Computed values

| Compound | Case | Method | Remark | Isotropic Fe-57 hyperfine coupling of the atom with the most spin (charge state +4) [MHz] |
|---|---|---|---|---|
| iron substituting for indium together with added hydrogen near the amorphous HfO2/amorphous In2O3 interface | 3.0 Å from interface 1 on the amorphous In2O3 side | HSE06 | one site in one model; this method missed its lab check | -20.0 |